Simulation summary

monoclinic HfO2 (No. 14), complex of a N interstitial defect and a Zr-for-Hf substitution, charge 0, spin 1/2, about C1 symmetry, nucleus: Hf with 7 O at 2.09 to 2.29 Å and 1 N at 2.18 Å, 2.18 Å from the atom with the most spin / HSE06 (remark: this charge is never the stable one; the isotropic part lacks core polarization) / Hf-177 isotropic HFCC: -10.1 MHz / axial part (A∥ − A_iso)/2 of the ¹⁷⁷Hf hyperfine tensor: 0.73 MHz